First-principles data

solid Al2(tBu)4(C2H5N2)(NH2) (C2H5N2 has SMILES C=N[N-]C) (molecular crystal, SG P21/c, 4 f.u./primitive cell) was studied in rev-vdW-DF2 (remark: this method missed its lab check on differences between like compounds; this functional's sublimation energies depend on the pseudopotentials), where its electronic sublimation energy (no vibrational corrections) equals 129.3 kJ/mol, its enthalpy of sublimation at 298 K, estimated as the static sublimation energy minus 2RT equals 124.4 kJ/mol, its negative of the intermolecular lattice energy equals 135.6 kJ/mol and its conformational energy change from the in-crystal to the relaxed gas-phase geometry equals -6.3 kJ/mol.

Within DFT-PBEsol, the [11-2]-oriented open step edge on the (111) face of Co in Fm-3m (vicinal model: unreconstructed (243), single-height steps, terrace width = 7.3 Å) (remark: the same calculation in r2SCAN+rVV10 missed its lab check) is found to have a step energy per repeat unit along the edge of 954 meV and a formation energy per unit length of step edge of 225.0 meV/Å.

Within r²SCAN molecular dynamics, a recoiling F atom in AlF3 (α-AlF3 structure, bonded to 2 Al, 176-atom cell at 0 K, kicked along [0.7 0.3 -1 0.95], 28° from pointing at a bonded neighbour, on a line that passes 0.8 Å from the F atom 5.0 Å ahead) (remark: not checked against measurements) is found to have an excess energy of the relaxed damaged cell over the undamaged cell following a recoil of 42.8 eV of 5.55 eV.

Within PBE0-D4//rev-vdW-DF2, the W(C5H4-tBu)2H2 molecular crystal (P-1 molecular solid, 2 f.u. in each primitive cell, hypothetical packing borrowed from the analogous molybdenum compound) (remark: the same calculation in rev-vdW-DF2 missed its lab check on differences between like compounds; melting and decomposition are ignored; this method overstates metal-organics' vapor pressures, on average over tenfold) is found to have a log₁₀[p_vap(25 °C)/Pa] of -0.6, a log₁₀[p_vap(75 °C)/Pa] of 2.0, a log₁₀[p_vap(125 °C)/Pa] of 3.8, a log₁₀[p_vap(175 °C)/Pa] of 5.3 and a sublimation point at 1 Torr of 352 K.

The etch step (*O)SiF3 + HF(g) + NH3(g) → *OH + NH3(g) + SiF4(g) (HF breaking the last Si-O back bond, with NH3 as the proton's relay; once the site has reacted with 2 HF) on a-SiO2, surface OH number density = 4.1 per nm² (site with one Si atom initially bonded to three F (1.57, 1.57, 1.57 Å) and one O (1.59 Å), 1.45 nm² surface cell) was studied in HSE06-D3(BJ)//r²SCAN+rVV10 (remark: r2SCAN+rVV10 missed its lab check on barriers; a higher saddle may lie on the way; a lower path may exist; a structure isn't fully relaxed; one patch of a glass that a learned potential made; one site of one small amorphous model; the saddle covers only a later part of the step; the saddle may be that of another motion; the surface is metastable, as it has a lower form), where its transition-state energy relative to the separated reactants equals -0.74 eV.

the elementary step SiIOC(CH3)(CHC(CH3)(O))* → SiI* + acac* on Ni/Si-terminated NiSi(010), axis setting b < a < c (acac: acetylacetonate) was studied in RPBE//rev-vdW-DF2 (remark: not checked against measurements), where its reaction energy relative to isolated adsorbed species, without coadsorbate interactions equals -0.53 eV.

Within DFT-r2SCAN, an O atom (bonded to 2 In and 2 Ga; 3.54 Å from the defect) at interstitial H (charge -1; as H on metal; nearest metals In at 1.8 Å, In at 2.0 Å, In at 2.1 Å, Ga at 3.2 Å and In at 3.5 Å) in a-In-Ga-O (cation ratio In:Ga = 2:1) (remark: such values missed their lab check; a learned potential made the glass; usually not the lowest form at this charge) is found to have a ¹⁷O C_Q of 3.20 MHz and a quadrupole asymmetry parameter η of 0.18.

Al(N(CH3)2)Cp adsorbed on Al/Ru-terminated RuAl(110) was studied in rev-vdW-DF2 (remark: an adsorbate's ring lies on the surface, and has nearly left its metal; some starts fell apart, so it may be short-lived), where its internal Al-C bond length of the adsorbate equals 2.07 Å and its max. C-C bond length (adsorbate) equals 1.53 Å.

Within DFT-r2SCAN, an extra Ir atom in amorphous La2Si2O7 (charge +2, mean over cells' lowest sites) (remark: a learned potential made the glass) is found to have a QTAIM charge of Ir of 0.88 e and a net magnetic moment (spin) of 1 μB.

Within HSE06 on r²SCAN geometries, a Ga atom (neighbours O at 1.84, 1.85 and 1.87 Å; H at 1.62 Å; nearest metal Zn at 2.95 Å; 1.62 Å from the defect) at an O vacancy holding two H (charge 0; as two H on metals; the missing O was bonded to 2 Ga and 1 Zn; nearest metals Ga at 1.8 Å, Zn at 2.0 Å, Ga at 2.8 Å, Zn at 3.2 Å and Zn at 3.3 Å) in a-Ga-Zn-O (cation ratio Ga:Zn = 1:5) (remark: such values missed their lab check; a learned potential made the glass; includes a lasting rearrangement of the glass) is found to have a ⁷¹Ga quadrupole coupling constant (C_Q) of -6.8 MHz and a quadrupole asymmetry parameter η of 0.62.

GaSb (F-43m) with Ge on 3.12% of the Ga sites (5.5×10²⁰ cm⁻³) (periodic array of neutral dopants, at the undoped r2SCAN+rVV10 lattice, no spin-orbit coupling) was studied in LAK on r²SCAN geometries (remark: not checked against measurements), where its calculated Eg (undoped host) equals 0.762 eV.

Within HSEsol, Sn-site In complexed with Sn-site Sb (In(Sn)–Sb(Sn)) in rutile SnO2 (most favourable atomic arrangement for each defect charge) (remark: the supercell may bias an open shell's anisotropy; not checked against measurements) is found to have a minimum principal component of the elastic dipole tensor, charge state +1, Fermi level at the valence band maximum (positive for expansion) of -2.3 eV, a middle eigenvalue of the elastic dipole tensor, charge state +1, EF at the valence band maximum (positive for lattice expansion) of 3.9 eV and a P_max(q = +1, EF = E_VBM), largest eigenvalue of the elastic dipole tensor (positive = expansion) of 7.4 eV.

An ordered monolayer of the amine C4H11N (R-NH2 → RNH2*, R = butyl) on bare Ta(110) substrate (molecular coverage 3.72 nm⁻², 2 per periodic cell) was studied in rev-vdW-DF2 (remark: not checked against measurements), where its ΔE_rxn per molecule (vs uncoated surface + gas, negative if favourable) equals -1.27 eV, its area-normalised energy of reaction between the uncoated substrate and the vapour (negative when exothermic) equals -4.7 eV/nm² and its work function Φ of the uncoated substrate equals 4.99 eV.

Within DFT-HSE06, Si on C's site next to a vacancy of C in 4H-SiC in P63mc (in its lowest form at each charge) (remark: not checked against measurements) is found to have a (2+/+) level relative to the valence band maximum of 1.26 eV, a dε(+2/+1)/dP, referenced to the VBM of -7 meV/GPa and a rate of change with pressure of EC − ET for the (+2/+1) level of 10 meV/GPa.

Pca2₁ ZrO2 with 6.25% In on cation sites, compensated by vacancies on 1.56% of O sites (in-plane cell vectors of the polar phase's (111) plane scaled by -2% biaxial strain, own orientation of lowest energy, one special quasi-random Zr30In2O63 cell) was studied in r²SCAN+rVV10 (remark: not checked against measurements), where its energy relative to the polar orthorhombic Pca2_1 film equals -0.1 meV per formula unit.

A Zn atom (bonded to 3 O; to 4 O without the defect; 1.45 Å from the defect) at an O vacancy (charge 0; the missing O was bonded to 4 Zn; nearest metals Zn at 1.4 Å, Zn at 1.4 Å, Zn at 1.7 Å, Zn at 3.1 Å and Zn at 3.4 Å) in a-Ga-Zn-O (cation ratio Ga:Zn = 1:2) was studied in DFT-r2SCAN (remark: such values missed their lab check; a learned potential made the glass), where its C_Q (e²qQ/h) of ⁶⁷Zn equals 14.6 MHz and its quadrupole asymmetry parameter η equals 0.19.

Within DFT-r2SCAN, an additional lithium atom in the amorphous Ta40W35Si25 matrix (relaxed from the largest voids, site-averaged) (remark: this method missed its lab check; a learned potential made the glass; other atoms move most in some hops; the glass settled further at some sites; single hops understate the barrier to diffusion) is found to have a lowest barrier for a single hop of 1.12 eV and a solution energy at the transition state of the lowest-barrier hop (bulk Li reference) of 1.98 eV.

Within PBE0-D3(BJ)//ωB97X-D3(BJ), the gas-phase dissociative ionization e⁻ + Hf(NMe2)3(OSiH3) → Hf(NMe2)2(OSiH3)⁺ + NMe2 + 2 e⁻ (remark: not checked against measurements) is found to have a thermochemical threshold at 0 K of 9.60 eV.

The [001] step on the (110) surface of WSi2 (C11b structure, unreconstructed, one layer high) was studied in r²SCAN+rVV10 on rescaled PBEsol geometries (remark: this method missed its lab check), where its line energy of an isolated step (extrapolated from terraces 4.5 to 11.3 Å wide) equals 132.4 meV/Å.

Within RPBE, a cluster of 6 Pd atoms on the bare RuO2(110) surface (before reaction with the surface) (remark: the same calculation in r2SCAN+rVV10 missed its lab check; the slab's magnetism may be an artefact) is found to have a heaped or upright minus flat-lying energy difference of -0.29 eV.

Within TASK, Si occupying one C site near the interface between (1-100)-oriented 4H-SiC and its SiO2 overlayer (5.6 Å inside the 4H-SiC as measured from interface 2, site with 4 bonds to Si) (remark: one site in one model; shallow levels aren't counted) is found to have a thermodynamically stable charge state with EF at the 4H-SiC valence band maximum of 1 e and a q(EF = EC), 4H-SiC of 0.00 e.

An O atom (bonded to 4 In; 2.13 Å from the defect) at an O vacancy (charge +2; the missing O was bonded to 4 In; nearest metals In at 2.3 Å, In at 2.7 Å, In at 2.7 Å, In at 2.9 Å and In at 3.5 Å) in a-In-Zn-O (cation ratio In:Zn = 5:1) was studied in DFT-r2SCAN (remark: not checked against measurements; a learned potential made the glass; includes a lasting rearrangement of the glass; without the cell's charged background, about 0.2 eV higher per unit of positive charge; with the core hole its sign may differ), where its O 1s binding energy shift without final-state effects, relative to the O average in the defect-free film equals 0.64 eV and its initial-state O 1s core-level binding energy shift relative to the same atom in the defect-free structure equals 0.35 eV.

H diffusion along the coherent interface of Ir(111) with Ru(0001) (1:1 surface cells in registry, relative rotation 0°, ruthenium strained by 0.5% and 0.5%) was studied in DFT-r2SCAN (remark: this method missed its lab check; an idealized interface), where its substitutional hydrogen energy relative to the most stable hydrogen state there equals 1.06 eV.

Within DFT-r2SCAN, Si-site Al complexed with a vacancy on the O sublattice (Al(Si)–V(O)) in hafnon (HfSiO4) (most favourable atomic arrangement for each defect charge) (remark: not checked against measurements) is found to have a relaxation volume ΔV_rel of the 0 charge state of 1.4 Å3.

Within DFT-HSE06, N-site S complexed with Al-site Ti (S(N)–Ti(Al)) in wurtzite AlN in P63mc (most favourable atomic arrangement for each defect charge) (remark: the pair may not be bound; not checked against measurements) is found to have a (2+/+) level relative to the valence band maximum of 2.56 eV, a dε(+2/+1)/dP, referenced to the VBM of 8 meV/GPa and a rate of change with pressure of EC − ET for the (+2/+1) level of 36 meV/GPa.

The band of the wag of CH2 bonded to C and Si (mixed with the bend of NH bonded to two Si; one mode per cell) at the reacting site after the step N-H* + Si(nPr)(OMe)3 → N-Si(nPr)(OMe)2* + MeOH on β-Si3N4(0001) with NH2 and NH coverages of 6.0 and 6.0 nm⁻² (cell area 1.5 nm²) was studied in rev-vdW-DF2 (remark: not checked against measurements; the product may have lower forms), where its IR intensity per cell with the field normal to the surface equals 20 km/mol.

A neutral Si atom on Ga's site in clean GaP(110) (1.25 nm² cell) was studied in RPBE//r²SCAN+rVV10 (remark: r2SCAN+rVV10 missed its lab check), where its segregation energy from the sixth atomic layer to the top atomic layer, negative if favourable equals -0.66 eV, its segregation energy from the 6th to the 2nd atomic layer, negative if favorable equals -0.50 eV, its ΔE_seg(L6→L3), negative for favourable segregation equals -0.38 eV and its segregation energy from the sixth to the fourth atomic layer, negative if favourable equals -0.23 eV.

Within DFT-PBEsol, tetragonal (P42/nmc) Hf0.5Zr0.5O2 with uncompensated vacancies on 3.12% of the O sites (clamped to the polar phase's (001) plane at -2% biaxial strain, in its own lowest orientation, one quasi-random Hf16Zr16O62 cell) (remark: the same calculation in r2SCAN+rVV10 missed its lab check) is found to have a tr(ε^S)/3 (static, relative) of 62.3, an out-of-plane static k value at fixed strain (4-fold axis perpendicular to the film plane) of 19.1, a smallest principal component of the clamped static dielectric tensor of 19.1, an intermediate principal static dielectric constant (strain-clamped) of 72.8 and a largest principal static dielectric constant at fixed strain of 94.9.

a shorted capacitor of polar (Pca21) ZrO2 (001) between Ti-ended TiN(111) electrodes (8 cation planes thick, rock-salt TiN strained to fit the film, abrupt single-domain model, polarization counted from cubic fluorite, with 1/2 O added for each outermost cation at its top interface, polarized toward the top interface) was studied in PBEsol on r²SCAN+rVV10 geometries (remark: not checked against measurements), where its electric field in the film perpendicular to the interfaces (positive in the polarisation direction) equals -2.6 MV/cm.

Pca2₁ Hf0.25Zr0.75O2 with 6.25% Mg on cation sites, compensated by vacancies on 3.12% of O sites (unstressed, one Zr23Hf7Mg2O62 SQS, uniform polarization inversion, SA-type oxygen displacement across the cation planes, Pbcm structure on the path) was studied in DFT (LDA) (remark: the same calculation in r2SCAN+rVV10 missed its lab check; real films switch at far lower fields), where its intrinsic coercive field from max. dE/dP along the path, forward switching equals 19.9 MV/cm and its intrinsic coercive field from the maximum slope of the switching path, backward equals 14.2 MV/cm.

the elementary step cyclo[CH2CH2CH2CH2CH2CH2]* → cyclo[CH2CH2CH2CH2CH2CH]* + H* on the Rh(100) surface was studied in harmonic transition-state theory on RPBE//rev-vdW-DF2, where its log10 of the reverse rate coefficient in s⁻¹ per surface site at 300 °C, for unit coverages of the reacting species equals 9.5 and its log10 of the reactive sticking probability at 300 °C equals -10.9.

Within B3LYP-D4/C-PCM, the fourth transition state in the aqueous cleavage of the W-O bond of WO2(OH)-OWO2OH (a cluster model of WO3) by H3PO4 (4 further explicit waters, etchant at 1 mol/L, a path on which the metal first binds the new group; at this point: W-O breaks) is found to have a W–O distance to the leaving group of 3.040 Å and a magnitude of the unstable-mode frequency of 51 cm-1.